DFT-r2SCAN predicts that Ta2N (space group P-31m) has an average volume per atom of 13 Å3/atom.
DFT-PBEsol predicts that triclinic La2Y3Pt2 (space group P-1) has an average volume per atom of 27 Å3/atom.
DFT-r2SCAN gives IrPt2 (space group P-3m1) an average volume per atom of 15 Å3/atom.
DFT-r2SCAN predicts that TaMoWAl (space group I4/mmm) has an average volume per atom of 16 Å3/atom.
DFT-PBEsol gives Hf4Zr4Ir4Co3Ni (space group P-43m) (remark: not the ground state) an average volume per atom of 16 Å3/atom.
vdW-DF3-opt1 predicts that orthorhombic Ta2Mo4RuIr (space group Pmmm) has an average volume per atom of 16 Å3/atom.
DFT-PBEsol gives tetragonal Rh2Pt (space group I4/mmm) an average volume per atom of 14 Å3/atom.
r2SCAN+D3(BJ)-ATM gives BaZn2Sb2 (space group P-3m1) an average volume per atom of 29 Å3/atom.